Simulation summary

Q: What does DFT (r2SCAN) give for La2BeO4 (Pnma)?
A: The r2SCAN electronic dielectric constant is 3.74.